Nb-site Pb (Pb_{Nb}) in intermetallic Nb3Ir (space group Pm-3n) (1 in 24) was studied in DFT-HSE06, where its substitution energy E_sub equals 1.9 eV.
the intermetallic V7Co (100) surface (space group I4/mmm) (4.1 Å film) was studied in HSE12s, where its E_vac − EF equals 4.7 eV.